Task: estimate the HSE06 result for Ga on Al's site next to a vacancy of Al in alpha-Al2O3 (R-3c) (charge -2, spin 1/2, about C1 symmetry, nucleus: O with 4 Al at 1.86 to 2.04 Å, 2.48 Å from the atom with the most spin).
Answer: net p spin on the atom (in its PAW sphere) 0.104 electrons

Q: What does HSE06 give for a vacancy–S defect pair ($\mathrm{Va_{Hf}}$–$\mathrm{S_{O}}$) in m-HfO$_{2}$ (charge -1, spin 1/2, on the O site with 3 Hf at a mean 2.08 Å, about C1 symmetry, nucleus: O with 3 Hf at 2.05 to 2.10 Å, 2.76 Å from the atom with the most spin) (remark: this charge is never the stable one)?
A: The net p spin on the atom (in its PAW sphere) is 0.008 electrons.

Q: What does HSE06 give for a H–Li defect pair ($\mathrm{H_{i}}$–$\mathrm{Li_{Ga}}$) in beta-Ga$_{2}$O$_{3}$ (charge 0, spin 1/2, on the Ga site with 4 O at a mean 1.84 Å, about C1 symmetry, nucleus: O with 2 Ga at 1.89 to 2.00 Å and 1 Li at 1.90 Å, with the most spin)?
A: The net p spin on the atom (in its PAW sphere) is 0.666 electrons.

Q: What does HSE06 give for a Nb–N defect pair ($\mathrm{Nb_{Zr}}$–$\mathrm{N_{O}}$) in monoclinic ZrO$_{2}$ (charge -1, spin 1/2, on the O site with 4 Zr at a mean 2.21 Å, about C1 symmetry, nucleus: N with 1 Nb at 2.04 Å and 3 Zr at 2.14 to 2.21 Å, part of the defect, 2.04 Å from the atom with the most spin)?
A: The net p spin on the atom (in its PAW sphere) is -0.009 electrons.

Q: What does HSE06 give for Al on Si's site next to interstitial H in HfSiO4 (I41/amd) (charge -1, spin 1/2, about C1 symmetry, nucleus: O with 1 Si at 1.64 Å and 2 Hf at 2.15 to 2.19 Å, 2.1 Å from the atom with the most spin) (remark: this charge is never the stable one)?
A: The net p spin on the atom (in its PAW sphere) is 0.041 electrons.

Q: What does HSE06 give for a N–Be defect pair ($\mathrm{N_{B}}$–$\mathrm{Be_{B}}$) in hexagonal BN (at the measured lattice, charge 0, spin 1/2, about Cs symmetry, nucleus: N with 3 N at 1.34 to 1.40 Å, part of the defect and with the most spin)?
A: The net p spin on the atom (in its PAW sphere) is 0.363 electrons.

Q: What does HSE06 give for Si-site Bi ($\mathrm{Bi_{Si}}$) in orthorhombic Si$_{2}$N$_{2}$O (Cmc2$_{1}$, #36) (charge -2, spin 1/2, about C1 symmetry, nucleus: N with 2 Si at 1.67 to 1.68 Å and 1 Bi at 2.24 Å, 2.24 Å from the atom with the most spin) (remark: this charge is never the stable one)?
A: The net p spin on the atom (in its PAW sphere) is 0.014 electrons.

Task: estimate the HSE06 result for a Ti–C defect pair ($\mathrm{Ti_{Hf}}$–$\mathrm{C_{O}}$) in HfZrO$_{4}$ (Pc, #7) (polar orthorhombic phase, Hf and Zr in alternate (001) planes, charge +1, spin 1/2, on the O site with 2 Hf and 1 Zr at a mean 2.11 Å, about C1 symmetry, nucleus: O with 1 C at 1.38 Å, 1 Ti at 1.98 Å and 1 Zr at 2.27 Å, 1.38 Å from the atom with the most spin) (remark: this charge is never the stable one).
Answer: net p spin on the atom (in its PAW sphere) 0.120 electrons

Task: estimate the HSE06 result for a N–Y defect pair ($\mathrm{N_{i}}$–$\mathrm{Y_{Al}}$) in 2H-AlN (charge 0, spin 1/2, about Cs symmetry, nucleus: N with 4 Al at 1.88 to 1.91 Å, 2.79 Å from the atom with the most spin, mean of 2 alike).
Answer: net p spin on the atom (in its PAW sphere) 0.018 electrons

Task: estimate the HSE06 result for a K–Ge defect pair ($\mathrm{K_{i}}$–$\mathrm{Ge_{Si}}$) in α-quartz SiO$_{2}$ (charge 0, spin 1/2, about C1 symmetry, nucleus: O with 1 Si at 1.60 Å, 1 Ge at 1.86 Å and 1 K at 2.46 Å, 1.86 Å from the atom with the most spin) (remark: this charge is never the stable one).
Answer: net p spin on the atom (in its PAW sphere) 0.030 electrons

Q: What does HSE06 give for a N–N defect pair ($\mathrm{N_{O}}$–$\mathrm{N_{O}}$) in anatase TiO$_{2}$ (I4$_{1}$/amd, #141) (charge -1, spin 1/2, about C1 symmetry, nucleus: O with 3 Ti at 1.89 to 2.02 Å, 2.8 Å from the atom with the most spin) (remark: this charge is never the stable one)?
A: The net p spin on the atom (in its PAW sphere) is 0.017 electrons.

Q: What does HSE06 give for In-site Os ($\mathrm{Os_{In}}$) in cubic In$_{2}$O$_{3}$ (charge +3, spin 1, on the In site with 6 O at a mean 2.19 Å, about C2 symmetry, nucleus: O with 1 Os at 1.87 Å and 3 In at 2.34 to 2.43 Å, 1.87 Å from the atom with the most spin, mean of 2 alike)?
A: The net p spin on the atom (in its PAW sphere) is 0.099 electrons.